Crystal & Space group & Functional & E$_{coh}$ (SOC) [eV per atom] \\
\hline
YWO4Cl & C2/m & r²SCAN & 6.30 \\
CaZrIrO6 & P-31c & r²SCAN & 5.74 \\
MgTa$_{2}$S$_{4}$ & Imm2 & r²SCAN & 5.39 \\
Cu$_{2}$HfS$_{3}$ & C2/m & r²SCAN & 4.78 \\
KPtF$_{6}$ & R$\bar{3}$m & r²SCAN & 3.38 \\
LaHfTa3O11 & C2 & r²SCAN & 7.39 \\
K2MgWO2(PO4)2 & P1 & r²SCAN & 5.46 \\
HfV4W & F-43m & r²SCAN & 5.39 \\
Hf2TiS6 & C2/m & r²SCAN+rVV10 & 5.68 \\
NaCuHfS$_{3}$ & Cmcm & r²SCAN & 4.69 \\
Rb2CoPt2S4 & C2/m & r²SCAN+rVV10 & 4.13 \\
Li$_{8}$HfO$_{6}$ & R$\bar{3}$ & r²SCAN & 4.78 \\